Compound	System	Theory	Remark	Result
amorphous HfO2 with 6.7 OH per nm²	reaction [C4H9S]* + LaCp3 → C5H5* + [C4H9S]La(C5H5)2* (LaCp3 = tris(cyclopentadienyl)lanthanum) at a full inhibitor layer of butanethiol (bound by BuSH + OH* → C4H9S* + H2O; 3.3 per nm²), 1.19 nm² cell	ωB97M-V//r²SCAN+rVV10	not checked against measurements; in the adsorbed product the ligand only bridges to the surface; one patch of a glass that a learned potential made	energy change of reaction from isolated reactants to adsorbed products -0.77 eV
amorphous-like RuO2 layer on Ru(0001) with 3.8 surface OH per nm² (modelling Ru's native oxide)	bis(ethylcyclopentadienyl)ruthenium adsorbed on a full inhibitor layer of pyridine (bound by pyridine → pyridine*; 1.9 per nm²), less one molecule per cell,, 1.57 nm² cell	r²SCAN+rVV10	one patch of a glass that a learned potential made	closest approach of the molecule's H to any surface O atom 2.27 angstrom; precursor Ru height above the top non-hydrogen atom of the undisturbed layer -1.3 angstrom; q_Bader of the adsorbed molecule 0.06 e
a-Ta2O5 with a surface OH coverage of 4.7 per nm²	reaction [C4H9O3P]H* + MoCl5 → [C4H9O3P]MoCl4* + HCl at a full inhibitor layer of butylphosphonic acid (bound by BuPO3H2 + OH* → PC4H10O3* + H2O; 4.7 per nm²), 1.27 nm² cell, gas at 10 Pa	transition-state theory on HSE06-D3(BJ)//r²SCAN+rVV10	not checked against measurements; an unconfirmed saddle; one patch of a glass that a learned potential made; the slab has a lower form; with estimated vibrations	log₁₀ of the net reaction rate per surface site (s⁻¹) at 550 °C, side reactions ignored -12.5
amorphous Si2N2O substrate exposing 1.7 NH2, 3.4 OH and 3.4 NH sites per square nanometer	reaction O-H* + Hf(OtBu)4 → O-Hf(OtBu)3* + tBuOH (Hf(OtBu)4 = tetrakis(tert-butoxo)hafnium), 1.18 nm² cell	optB88-vdW//r²SCAN+rVV10	r2SCAN+rVV10 missed its lab check on barriers; crowded by its periodic images; its edge-sharing tetrahedra may be unusually reactive; one patch of a glass that a learned potential made; the slab has a lower form	saddle-point energy relative to the isolated reactants -1.28 eV
W(110) (clean surface)	reaction Hf(NMe2)4 → Hf(NMe2)3* + NMe2* (Hf(NMe2)4 = tetrakis(dimethylamido)hafnium) at a full inhibitor layer of tris(dimethylamino)(methyl)silane (bound by SiMe(NMe2)3 → SiC5H15N2* + C2H6N*; 1.3 per nm²), 1.48 nm² cell	optB88-vdW//r²SCAN+rVV10	not checked against measurements; the inhibitors move aside, over an unknown barrier	saddle-point energy relative to the isolated reactants 1.87 eV; surface reaction barrier starting from the adsorbed state 2.95 eV; ΔETS, inhibited minus uninhibited surface, each at its best site 4.84 eV; energy change of reaction from isolated reactants to adsorbed products 1.21 eV
a-Al2O3 with a surface OH coverage of 7.2 per nm²	reaction O-H* + MoO2Cl2 → O-MoO2Cl* + HCl at a full inhibitor layer of butylsilane (bound by SiH3(nBu) + H* → SiC4H11* + H2; 2.7 per nm²), less one molecule per cell,, 1.11 nm² cell, gas at 10 Pa	transition-state theory on HSE06-D3(BJ)//r²SCAN+rVV10	not checked against measurements; a higher saddle may lie on the way; an unconfirmed saddle; one patch of a glass that a learned potential made; the separated products may be too high; the slab has a lower form; with estimated vibrations	log₁₀ of the net reaction rate per surface site (s⁻¹) at 250 °C, side reactions ignored 3.2; log₁₀ of the net reaction rate per surface site (s⁻¹) at 400 °C, side reactions ignored 2.2; log₁₀ of the net reaction rate per surface site (s⁻¹) at 550 °C, side reactions ignored 1.7
Mo(110) (clean surface)	reaction MoCl5 → MoCl4* + Cl* at a full inhibitor layer of pinacolborane (bound by HBpin → BC6H12O2* + ½ H2; 2.6 per nm²), 1.54 nm² cell	r²SCAN+rVV10	not checked against measurements; the top may be a constrained point on the way into the layer	saddle-point energy relative to the isolated reactants -0.99 eV
AlN(0001), with NH2 on three in four of the top Al atoms and NH3 on the rest, carrying the product of N-H* + MoO2(acac)2 → N-MoO(OH)(acac)2*	reaction MoO(OH)(acac)2* + H2 → MoHO(OH)(acac)* + Hacac, 1.00 nm² cell, gas at 10 Pa	transition-state theory on optB88-vdW//r²SCAN+rVV10	not checked against measurements; an unconfirmed saddle; the adsorbed and transition states count from slightly different forms of the surface; the polar slab has an unscreened field; the precursor's own reaction is doubtful; the saddle covers only part of the step; with estimated vibrations	log₁₀ of the net reaction rate per surface site (s⁻¹) at 150 °C, side reactions ignored -7.3; log₁₀ of the net reaction rate per surface site (s⁻¹) at 250 °C, side reactions ignored -5.1; log₁₀ of the net reaction rate per surface site (s⁻¹) at 350 °C, side reactions ignored -3.7; log₁₀ of the net reaction rate per surface site (s⁻¹) at 450 °C, side reactions ignored -2.6
bare W-terminated (0001) surface of WC	reaction HfCl4 → HfCl3* + Cl* at a full inhibitor layer of aniline (bound by aniline → C6H6N* + ½ H2; 3.4 per nm²), 0.88 nm² cell, gas at 10 Pa	transition-state theory on rev-vdW-DF2//r²SCAN+rVV10	not checked against measurements; the inhibitors move aside, over an unknown barrier; the layer has a lower form; with estimated vibrations	activation energy for reaction out of the adsorbed state from the Arrhenius equation at 250 °C 1.17 eV; log10 of the surface reaction rate constant relative to the adsorbed state, k in s⁻¹, T = 250 °C 1.8; log10(k_rev/s⁻¹) at 250 °C -8.0; log10 of the fraction of impinging molecules that react at 250 °C -9.1
amorphous SiO2 with 4.1 OH per nm²	reaction O-[C3H9Si]* + Ir(MeCp)(chd) → O-Ir(chd)* + [C3H9Si]MeCp (Ir(MeCp)(chd) = (1,3-cyclohexadiene)(methylcyclopentadienyl)iridium) at a full inhibitor layer of (dimethylamino)trimethylsilane (bound by SiMe3(NMe2) + H* → SiC3H9* + C2H7N; 2.8 per nm²), 1.45 nm² cell, gas at 10 Pa	transition-state theory on HSE06-D3(BJ)//r²SCAN+rVV10	not checked against measurements; from a constrained structure, not a true saddle; one patch of a glass that a learned potential made; the slab has a lower form; with estimated vibrations	log10 of the surface reaction rate constant relative to the adsorbed state, k in s⁻¹, T = 250 °C -31.9
amorphous MoO3 with 4.1 OH/nm² (model of the native oxide on Mo)	reaction O-H* + Ru(cymene)(chd) → O-Ru(cymene)(chd·H)* (Ru(cymene)(chd) = (1,3-cyclohexadiene)(p-cymene)ruthenium), 1.46 nm² cell	optB88-vdW//r²SCAN+rVV10	r2SCAN+rVV10 missed its lab check on barriers; a lower path may exist; from a constrained structure, not a true saddle; one patch of a glass that a learned potential made	surface reaction barrier starting from the adsorbed state 1.23 eV; saddle-point energy relative to the isolated reactants -0.90 eV
Cu(111) (clean surface)	RuO4 adsorbed on a full inhibitor layer of octylphosphonic acid (bound by OctPO3H2 → PC8H18O3* + ½ H2; 5.4 per nm²), less one molecule per cell,, 1.48 nm² cell, gas at 10 Pa	transition-state theory on optB88-vdW//r²SCAN+rVV10	not checked against measurements; it binds more strongly between the inhibitors; the reference layer relaxed to a lower form; with estimated vibrations	log10 θeq of the intact molecule at 250 °C, neglecting reactions -6.7